Al7As6InP2 (R3m), neutral Al vacancy (V_Al) (site 7 of 7), 48-atom supercell
functional: DFT-r2SCAN
average outward relaxation of the first-neighbor shell around the defect: -0.144 angstrom
largest displacement of a host atom: 0.155 angstrom

Al2BiFeO6 (R3), neutral O vacancy (V_O) (4-fold site), 40-atom supercell
functional: DFT-r2SCAN
remark: not the ground state
average outward relaxation of the first-neighbor shell around the defect: 0.114 angstrom
largest displacement of a host atom: 0.235 angstrom

TiMo5PtAl (Pmm2), neutral Pt vacancy, 32-atom cell
functional: DFT-r2SCAN
average outward relaxation of the first-neighbor shell around the defect: -0.049 angstrom
largest displacement of a host atom: 0.100 angstrom

NbW (P4/nmm), neutral Nb-on-W antisite, 32-atom cell
functional: DFT-r2SCAN
average outward relaxation of the first-neighbor shell around the defect: 0.018 angstrom
largest displacement of a host atom: 0.020 angstrom

As7GaIn7P (P1), neutral Ga-on-As antisite (Ga_As) (site 4 of 7), 32-atom supercell
functional: DFT-r2SCAN
average outward relaxation of the first-neighbor shell around the defect: -0.001 angstrom
largest displacement of a host atom: 0.062 angstrom

TiTa2VSi8 (C2), neutral Si vacancy (next to 2 Si, 2 Ti and 2 V), 36-atom cell
functional: DFT-r2SCAN
average outward relaxation of the first-neighbor shell around the defect: -0.044 angstrom
largest displacement of a host atom: 0.336 angstrom

NbRuTiW (Pmmm), neutral Ru-on-W antisite (Ru_W), 32-atom supercell
functional: DFT-r2SCAN
average outward relaxation of the first-neighbor shell around the defect: -0.015 angstrom
largest displacement of a host atom: 0.028 angstrom

InGa6P3Sb4 (Cm), neutral Sb-on-Ga antisite (site 1 of 6), 42-atom cell
functional: DFT-r2SCAN
average outward relaxation of the first-neighbor shell around the defect: 0.234 angstrom
largest displacement of a host atom: 0.324 angstrom

Ge2PV6 (P31m), neutral Ge vacancy (Vac_Ge), 27-atom supercell
functional: DFT-r2SCAN
average outward relaxation of the first-neighbor shell around the defect: 0.007 angstrom
largest displacement of a host atom: 0.233 angstrom

Hg3SSeTe (Imm2), neutral Hg vacancy (V_Hg) (next to 2 Se and 2 Te), 30-atom supercell
functional: DFT-r2SCAN
average outward relaxation of the first-neighbor shell around the defect: -0.449 angstrom
largest displacement of a host atom: 0.826 angstrom

ScTaFe4 (F-43m), neutral Ta vacancy, 24-atom cell
functional: DFT-r2SCAN
average outward relaxation of the first-neighbor shell around the defect: -0.004 angstrom
largest displacement of a host atom: 0.281 angstrom

SeTe7TiZr3 (P3m1), neutral Ti-on-Te antisite (Ti_Te) (site 2 of 7), 36-atom supercell
functional: r2SCAN+D3(BJ)
average outward relaxation of the first-neighbor shell around the defect: -0.080 angstrom
largest displacement of a host atom: 0.163 angstrom

Sb2TaZr5 (C2/c), neutral Ta-on-Zr antisite (Ta_Zr) (6-fold site), 32-atom supercell
functional: DFT-r2SCAN
average outward relaxation of the first-neighbor shell around the defect: -0.042 angstrom
largest displacement of a host atom: 0.053 angstrom

MgFeCr3AlO8 (R3m), neutral Cr vacancy, 28-atom cell
functional: DFT-r2SCAN
remark: not the ground state
average outward relaxation of the first-neighbor shell around the defect: 0.161 angstrom
largest displacement of a host atom: 0.207 angstrom

AlCaZn (C2/m), neutral Zn-on-Al antisite (Zn_Al), 36-atom supercell
functional: DFT-r2SCAN
average outward relaxation of the first-neighbor shell around the defect: -0.009 angstrom
largest displacement of a host atom: 0.044 angstrom

B5Ir3Mo2 (Imm2), neutral B vacancy (V_B) (site 1 of 3), 50-atom supercell
functional: DFT-r2SCAN
average outward relaxation of the first-neighbor shell around the defect: -0.023 angstrom
largest displacement of a host atom: 0.081 angstrom

Al2CLaMn2 (P4/mmm), neutral La vacancy (V_La), 24-atom supercell
functional: DFT-r2SCAN
average outward relaxation of the first-neighbor shell around the defect: -0.063 angstrom
largest displacement of a host atom: 0.377 angstrom

MgNa2Se4Zr (P2/m), neutral Mg vacancy (V_Mg), 32-atom supercell
functional: DFT-r2SCAN
average outward relaxation of the first-neighbor shell around the defect: 0.061 angstrom
largest displacement of a host atom: 0.093 angstrom

Ge3Se5Sn3Te (P1), neutral Sn-on-Ge antisite (Sn_Ge) (next to 6 Se), 36-atom supercell
functional: DFT-r2SCAN
average outward relaxation of the first-neighbor shell around the defect: 0.082 angstrom
largest displacement of a host atom: 0.143 angstrom

K2ZnTe2 (C2/c), neutral Zn vacancy, 30-atom cell
functional: DFT-r2SCAN
average outward relaxation of the first-neighbor shell around the defect: 0.056 angstrom
largest displacement of a host atom: 0.212 angstrom

NbW3Mo2 (P4/mmm), neutral Mo vacancy, 24-atom cell
functional: DFT-r2SCAN
average outward relaxation of the first-neighbor shell around the defect: -0.029 angstrom
largest displacement of a host atom: 0.044 angstrom

YbBi2O4I (P4/mmm), neutral I-on-Yb antisite, 32-atom cell
functional: DFT-r2SCAN
average outward relaxation of the first-neighbor shell around the defect: -0.066 angstrom
largest displacement of a host atom: 0.081 angstrom

AsCrPt5 (P4/mmm), neutral Pt vacancy (V_Pt) (12-fold site), 28-atom supercell
functional: DFT-PBEsol
average outward relaxation of the first-neighbor shell around the defect: -0.066 angstrom
largest displacement of a host atom: 0.095 angstrom

vanadium(IV) telluride (P-6m2), neutral vanadium vacancy (Vac_V) (site 3 of 3), 36-atom supercell
functional: rVV10
average outward relaxation of the first-neighbor shell around the defect: -0.092 angstrom
largest displacement of a host atom: 0.205 angstrom